Simulation summary

Zr3Sc (space group Pm-3m), under +2.25% shear between [110] and [001] by PET-MAD-S 1.6 (machine-learned potential) → energy relative to the unstrained cell 1.294 meV/atom, shear stress 0.821 GPa
LaRu2Ge2 (space group I4/mmm), under biaxial strain of -2% in the (110) plane by MACE-MPA-0 (machine-learned potential) → energy relative to the unstrained cell 12.27 meV/atom, mean in-plane stress, positive in tension -5.292 GPa
GaAl2N3 (space group P3m1), under +4.5% shear between [11-20] and [1-100] by PBEsol → energy relative to the unstrained cell 9.168 meV/atom, shear stress 6.053 GPa
PtNi7Si8 (space group Cm), +3% [010] uniaxial strain, lateral dimensions fixed by GFN1-xTB (tight binding) (remark: doubtful: it relaxed to a cell whose proportions differ from the given one's by over 8%) → energy relative to the unstrained cell 4.562 meV/atom, uniaxial stress, positive in tension 2.803 GPa
In2PAs (space group P3m1), -1.5% uniaxial strain parallel to [0001] by PBEsol → energy relative to the unstrained cell 1.957 meV/atom, uniaxial stress, positive in tension -1.552 GPa
NaLiSbNbS6 (space group R3), +3% uniaxial strain along [0001] by PBE → energy relative to the unstrained cell 1.530 meV/atom, uniaxial stress, positive in tension 0.703 GPa
Ge3Si (space group R-3m), under biaxial strain of +3% in the (0001) plane by GFN1-xTB (tight binding) → energy relative to the unstrained cell 17.83 meV/atom, mean in-plane stress, positive in tension 3.786 GPa
FeCoNi (space group P3m1), under +2.4% shear between [0001] and [1-100] by MEAM (force field) → energy relative to the unstrained cell 1.286 meV/atom, shear stress 1.494 GPa
Fe3Pt2Ni5 (space group C2/m), +3% biaxial strain in the (001) plane by PET-OMat-S (machine-learned potential) → energy relative to the unstrained cell 11.22 meV/atom, mean in-plane stress, positive in tension 3.686 GPa
Mg2CdZn3O6 (space group Pmmm), +1.6% biaxial strain in the (001) plane, other dimensions held by PBEsol → energy relative to the unstrained cell 5.830 meV/atom, mean in-plane stress, positive in tension 5.818 GPa
CoAg (space group P-6m2), -3% [11-20] uniaxial strain, lateral dimensions fixed by EAM (force field) → energy relative to the unstrained cell 9.776 meV/atom, uniaxial stress, positive in tension -7.598 GPa
Mg3ZnCd2S3Se3 (space group Cm), -1.5% uniaxial strain along [010] by PET-MAD-S 1.6 (machine-learned potential) → energy relative to the unstrained cell 1.018 meV/atom, uniaxial stress, positive in tension -0.876 GPa
CuAu-ordered InGaSb2 (space group P-4m2), +2% biaxial strain in the (001) plane by RPBE → energy relative to the unstrained cell 4.294 meV/atom, mean in-plane stress, positive in tension 1.101 GPa
K2NiF4-type Sr2SnO4 (space group I4/mmm), under biaxial strain of -1.2% in the (100) plane by rigid-ion Morse (force field) → energy relative to the unstrained cell 3.334 meV/atom, mean in-plane stress, positive in tension -3.036 GPa
Cu3AgBr4 (space group P-43m), (001) biaxial strain, ε∥ = +2%, ε⊥ = 0 by CHGNet 0.3.0+D3(BJ) (machine-learned potential) → energy relative to the unstrained cell 5.351 meV/atom, mean in-plane stress, positive in tension 1.737 GPa
HfZrNb2O8 (space group Amm2), +2% biaxial strain in the (001) plane, other dimensions held by r2SCAN → energy relative to the unstrained cell 16.29 meV/atom, mean in-plane stress, positive in tension 11.99 GPa
α-SnO (space group P4/nmm), under biaxial strain of +1.5% in the (001) plane by LDA (remark: doubtful: it includes the strain energy of another functional's geometry) → energy relative to the unstrained cell 15.17 meV/atom
MgSc2Ga2 (space group P4/mbm), +1% biaxial strain in the (001) plane by PET-OMat-S (machine-learned potential) (remark: doubtful: it relaxed to a cell whose proportions differ from the given one's by over 8%) → energy relative to the unstrained cell 0.999 meV/atom, mean in-plane stress, positive in tension 0.778 GPa
matlockite-type SrFBr (space group P4/nmm), -3% uniaxial strain along [110], other dimensions held by PBE → energy relative to the unstrained cell 5.650 meV/atom, uniaxial stress, positive in tension -2.556 GPa
Ge2N2O (space group Cmc21), under biaxial strain of +0.8% in the (001) plane by PBE → energy relative to the unstrained cell 1.080 meV/atom, mean in-plane stress, positive in tension 1.552 GPa
Al3PAs2 (space group I-4m2), +3.6% uniaxial strain along [001], other dimensions held by GFN1-xTB (tight binding) → energy relative to the unstrained cell 8.029 meV/atom, uniaxial stress, positive in tension 3.267 GPa
Co2Ni2CuPd (space group P3m1), +2% uniaxial strain along [0001] by MACE-MPA-0 (machine-learned potential) → energy relative to the unstrained cell 4.241 meV/atom, uniaxial stress, positive in tension 5.573 GPa
ZnCr2O4 (space group I41/amd), under biaxial strain of +1.5% in the (001) plane by PET-OMat-S (machine-learned potential) (remark: doubtful) → energy relative to the unstrained cell 3.859 meV/atom, mean in-plane stress, positive in tension 3.641 GPa
In3GaSe2S2 (space group R3m), -1.5% biaxial strain in the (0001) plane by PET-OMat-S+D3(BJ) (machine-learned potential) → energy relative to the unstrained cell 3.378 meV/atom, mean in-plane stress, positive in tension -1.448 GPa
FeCoPd (space group P3m1), +2% uniaxial strain parallel to [0001] by EAM (force field) → energy relative to the unstrained cell 3.378 meV/atom, uniaxial stress, positive in tension 4.274 GPa
MoRe3S4Te4 (space group R3m), +3% biaxial strain in the (0001) plane by r2SCAN (remark: doubtful: it includes the strain energy of another functional's geometry) → energy relative to the unstrained cell 22.20 meV/atom
WSSe, nanosheet, biaxial in-plane strain ε = -1% by Stillinger-Weber (force field) → energy relative to the unstrained cell 2.885 meV/atom, mean in-plane stress, positive in tension -1.584 N/m
AuCu2Sn (space group Amm2), +1% biaxial strain in the (001) plane, other dimensions held by PET-OMat-S (machine-learned potential) → energy relative to the unstrained cell 2.158 meV/atom, mean in-plane stress, positive in tension 2.019 GPa
MnN (space group P63mc), +1% biaxial strain in the (0001) plane by CHGNet 0.3.0 (machine-learned potential) → energy relative to the unstrained cell 0.239 meV/atom, mean in-plane stress, positive in tension 0.201 GPa
MnP-type PtGe, under +3.6% shear between [001] and [100] by PET-OMAD-S (machine-learned potential) → energy relative to the unstrained cell 4.959 meV/atom, shear stress 2.769 GPa
Ag3Al5 (space group P4/mmm), (001) biaxial strain, ε∥ = +3%, ε⊥ = 0 by r2SCAN (remark: doubtful) → energy relative to the unstrained cell 20.46 meV/atom
CoCu (space group C2/m), -0.8% uniaxial strain parallel to [100] by PET-OMat-S (machine-learned potential) → energy relative to the unstrained cell 0.376 meV/atom, uniaxial stress, positive in tension -1.297 GPa